Calculated properties

[r2SCAN+rVV10] a free-standing (100) film of 6 cation layers cut from monoclinic (P21/c) ZrO2, with 3 H2O taken up on each face per 28 Å² cell (remark: not checked against measurements): average Bader charge per cation in cation layer 1 from each surface, both sides averaged = 2.68 e, average Bader charge per cation in cation layer 2 from each surface, both sides averaged = 2.68 e, average Bader charge per cation in cation layer 3 from each surface, both sides averaged = 2.67 e